Formula	Case	Method	Remark	Quadrupole coupling C_Q of ¹⁷O [MHz]
amorphous InGaZnO4 of low density (4.75 g/cm³)	O atom (bonded to 2 In, 1 Ga and 1 Zn; 3.30 Å from the defect) at an O vacancy (charge +2; the missing O was bonded to 1 In and 2 Ga; nearest metals In at 2.0 Å, Ga at 2.7 Å, Ga at 3.0 Å, Ga at 3.2 Å and Ga at 3.7 Å)	LAK on r2SCAN geometries	such values missed their lab check; a learned potential made the glass; includes a lasting rearrangement of the glass	2.47